{"formula": "trigonal Zn2MgSb2", "sg": "P-3m1", "xc": "DFT (r2SCAN)", "calculated band gap [eV]": 0.0}
{"formula": "wolframite-type MgMoO4", "sg": "P2/c", "case": "(11-1) surface", "xc": "DFT (r2SCAN)", "surface energy [J/m²]": 0.8}
{"formula": "rhombohedral KCsSb", "sg": "R-3m", "xc": "r2SCAN+rVV10", "shear modulus [GPa]": 7, "Young's modulus [GPa]": 18}
{"formula": "Cu2AuNbTe4", "sg": "P-42m", "case": "carriers: holes", "xc": "full matrix elements in PBEsol, on HSE06's bands", "hole mobility from full matrix elements [cm²/(V s)]": 740}
{"formula": "ZnGa2GeN4", "sg": "Cmc21", "xc": "DFT (r2SCAN)", "net magnetic moment [μB per atom]": 0.0}
{"formula": "monoclinic Cu2CeSrO4", "sg": "C2/m", "case": "temperature: 300, grain: 50", "xc": "Boltzmann equation in the hybrid HSE06", "mean lattice thermal conductivity at 300 K by the Boltzmann equation in HSE06 [W/(m K)]": 11.69, "lattice thermal conductivity in its worst direction at 300 K by the Boltzmann equation in HSE06 [W/(m K)]": 8.50, "ratio of the best direction's lattice thermal conductivity to the worst's at 300 K by the Boltzmann equation in HSE06": 1.93, "mean width of the phonons, as a share of their frequency, at 300 K by the Boltzmann equation in HSE06 [%]": 2.27, "share of the lattice thermal conductivity that is tunnelling between modes at 300 K by the Boltzmann equation in HSE06 [%]": 1.48, "mean lattice thermal conductivity in HSE06 at 300 K in grains of 50 nm [W/(m K)]": 4.5}
{"formula": "rhombohedral Ti16La2Ba13O48", "sg": "R3m", "xc": "DFT (r2SCAN)", "remark": "without LO-TO splitting", "highest zone-center phonon frequency [cm⁻¹]": 802}
{"formula": "rhombohedral WB2", "sg": "R-3m", "xc": "optB86b-vdW", "formation energy [eV per atom]": -0.4}
{"formula": "TeSe2", "sg": "C2", "case": "(310) surface", "xc": "r2SCAN+rVV10", "surface energy [J/m²]": 0.3}
{"formula": "TiV3Mo2Si2", "sg": "C2", "xc": "DFT (r2SCAN)", "density [g/cm³]": 6.79, "cohesive energy [eV/atom]": 5.40, "states at Fermi level [per eV per atom]": 0.974}
{"formula": "triclinic V4Li5N8", "sg": "P1", "xc": "DFT (PBEsol)", "shear modulus [GPa]": 45, "Young's modulus [GPa]": 114}
{"formula": "GeTe2", "sg": "I41/acd", "case": "temperature: 300", "xc": "Boltzmann equation in PET-MAD, on a structure that the potential relaxed and DFT didn't", "share of the lattice thermal conductivity that is tunnelling between modes at 300 K by the Boltzmann equation in a learned potential [%]": 35.24, "share of the heat-carrying phonons' scattering that is by four-phonon collisions at 300 K by the Boltzmann equation in a learned potential [%]": 12.4, "free path beyond which half of the heat is carried at 300 K by the Boltzmann equation in a learned potential [nm]": 7.3, "lattice thermal conductivity along a at 300 K by the Boltzmann equation in a learned potential [W/(m K)]": 0.28, "lattice thermal conductivity along b at 300 K by the Boltzmann equation in a learned potential [W/(m K)]": 0.28, "lattice thermal conductivity along c at 300 K by the Boltzmann equation in a learned potential [W/(m K)]": 0.37}
{"formula": "tetragonal Mn2BaTe5", "sg": "P4/nmm", "xc": "r2SCAN+rVV10", "largest atomic moment [μB]": 4.27, "magnetisation [T]": 0.00, "size of the spin polarisation at Fermi level [%]": 0.00, "lead of parallel spins over the best other order [meV per magnetic atom]": -302}
{"formula": "trigonal Sc3SeS2", "sg": "P-3m1", "xc": "DFT (r2SCAN)", "shear modulus [GPa]": 55, "Young's modulus [GPa]": 139}
{"formula": "trigonal BeB23As23Te", "sg": "P3m1", "xc": "r2SCAN+rVV10", "shear modulus [GPa]": 130, "Young's modulus [GPa]": 296}
{"formula": "monoclinic VO2F", "sg": "P2_1/c", "xc": "DFT (r2SCAN)", "bulk modulus [GPa]": 17}